## Ca6Cu3Al19Sn2 in P2, far pair
DFT (PBEsol) results
electronic density of states near the Fermi level (within about 0.4 eV): 0.292 states/eV per atom
energy change ΔE on forming the pair from isolated defects: 0.345 eV

## AlBN2(11-20) surface in R3m, rhombohedral, 7.1-Å-thick slab
HSE06@PBE results
CBM depth below vacuum: 2.35 eV

## Cd2CaAs2(11-20) surface in P-3m1, trigonal, 6.7-Å-thick slab
DFT (PBE) results
surface energy γ: 0.63 J/m^2

## nickel monoboride in Cmcm, orthorhombic, neutral vacant boron site, supercell of 24 atoms, under boron-rich conditions
rev-vdW-DF2 results
remark: doubtful: it includes the strain energy of another functional's geometry
E_f: 0.05 eV

## Sb2STe2 in P3m1, trigonal, neutral vacant tellurium site (site 2 of 6), 45-site supercell, all Δμ = 0 relative to the elemental phases
PBE+D3(BJ) results
remark: doubtful: the cells may differ in a second way, such as a distortion that only some of them made, so their differences needn't come from the stated change
E_f: 1.60 eV

## Al3Ru2 in I4/mmm, tetragonal, zinc substitutional on aluminum (next to 9 Al and 5 Ru), 1-in-15 replacement
PET-OMat-S (machine-learned potential) results
substitution energy: 1.33 eV

## SnGe2WO8 in Cmm2, orthorhombic, boron substitutional on germanium (site 2 of 2), 1-in-4 replacement
DFT (PBEsol) results
electronic density of states near the Fermi level (within about 0.4 eV): 0.222 states/eV per atom

## W2Si3C5 in R3m, rhombohedral
optB86b-vdW results
electronic density of states near the Fermi level (within about 0.4 eV): 0.281 states/eV per atom

## InScN2 in P2/m, monoclinic
PBE0 results
theoretical energy gap: 3.49 eV

## SnTiS4 in C2/m, monoclinic, atomically thin sheet, 1-layer slab
PET-MAD-S 1.6 (machine-learned potential) results
remark: doubtful: it includes the strain energy of another functional's geometry
formation energy from the elements: -0.97 eV atom⁻¹

## BaHfSbBi in R3m, neutral Ba-on-Hf antisite, 28-atom cell
DFT (PBE) results
electronic density of states near the Fermi level (within about 0.4 eV): 0.333 states/eV per atom

## MoW2S5Se in Cm, monoclinic, atomically thin sheet, 2L
PBE+D3(BJ) results
remark: doubtful
CBM depth below vacuum: 4.22 eV

## Ba2LaSbO6 in R-3, Mg substituting for La, 1 in 4
BLYP results
remark: doubtful: it includes the strain energy of another functional's geometry
substitution energy: 4.32 eV

## AlCdTi4C2 in P-6m2, hexagonal, zinc substitutional on aluminum, 1-in-4 replacement
DFT (PBE) results
lattice parameter a: 3.082 Å
lattice constant c: 14.18 Å
mean dopant–neighbour distance over the 12 closest atoms: 2.988 Å
per-atom volume change ΔV/V_0: 0.043 %

## low-temperature covellite (copper(II) sulphide), (001) surface, 5.5-Å-thick slab
DFT (PBE) results
work function Φ: 4.88 eV

## KSbSe2(001) surface in P2/c, monoclinic, 12.5-Å-thick slab
DFT (PBE) results
CBM depth below vacuum: 3.67 eV